Calculated properties

| crystal | symmetry | theory | result |
|---|---|---|---|
| Pb₃Si₁₁ | I4̄m2 | DFT (PBEsol) | ΔHf 0.26 eV atom⁻¹ |
| Zr₂CSn | R3̄m | DFT (PBEsol) | Debye temperature derived from elastic moduli 371.8 K |